| Compound | Space group | Case | measured | Method | Remark | Result |
|---|---|---|---|---|---|---|
| Cd6Te5Se | Cm, no. 8 | +1.5% biaxial strain parallel to (010) | - | PBEsol | - | E(ε) − E(0) 2.971 meV/atom; average in-plane normal stress (+ tensile, − compressive) 0.963 GPa |
| ZrW3O8 | P1, no. 1 | - | - | HSE06 | doubtful: it includes the strain energy of another functional's geometry | E_form -2.0 eV/atom |
| HfPd2Ni | I4/mmm, no. 139 | - | - | HSE06 | - | E_form -0.7 eV/atom |
| TaWMo2N4 | P-3m1 | - | - | r2SCAN-L | - | atomic volume 10 Å³/atom |
| sodium phosphide (Na3P) | P6/mmm, no. 191 | - | Na3P (Na3As type, P63/mmc): density 1.74 g/cm³ (298 K) | r2SCAN | - | lattice parameter a 5.062 Å; c-axis lattice parameter 5.480 Å; D_calc 1.365 g/cm3; mean nearest-neighbor separation 2.831 Å |
| In3AlPAs3 | R3m | - | - | PBEsol | - | lattice parameter a 4.193 Å; c-axis lattice parameter 41.10 Å; D_calc 4.994 g/cm3; mean nearest-neighbor separation 2.533 Å |
| ZrIr2In | P4/mmm | - | - | MACE-MPA-0 (machine-learned potential) | without LO-TO splitting | maximum zone-center phonon frequency (no LO-TO splitting) 204 cm^-1 |
| RuCu8 | I4/mmm | at 12 GPa | - | r2SCAN | - | D(E) averaged from about 0.2 eV below to about 0.2 eV above EF 0.599 states/eV per atom |